DFT results

r²SCAN+U predicts that the (112̄0) surface of Sr₄CoO₆ (R3̄c, rhombohedral) (top layer 2 Sr, then 2 O) has a surface energy γ of 0.93 J/m2.

HSE06 predicts that a Te-on-Zn antisite defect in Mg₂ZnTe₃ (Cc, monoclinic) (remark: further charges may be stable) has a double donor level (2+/+) above Ev of 0.32 eV, a double donor level (2+/+) below Ec of 2.61 eV, a donor level (+/0) above Ev of 0.73 eV, a donor level (+/0) below Ec of 2.20 eV, a transition level (0/2−) above Ev of 1.79 eV and a transition level (0/2−) below Ec of 1.14 eV.

r²SCAN+rVV10 predicts that a neutral Te-site vacancy in Zn₄TeSe₃ (P4̄3m, cubic) (Te-rich limit) has a formation enthalpy of 3.38 eV.

r²SCAN+rVV10 with HSE06 band edges predicts that F at the Te position in Ga₂Te₅ (digallium pentatelluride) (Cmc2₁, orthorhombic) (Wyckoff 4a (0, 0.14, 0.57), at the chemical potential limit that most favors the defect) has a defect formation enthalpy with the Fermi energy at midgap of 1.15 eV.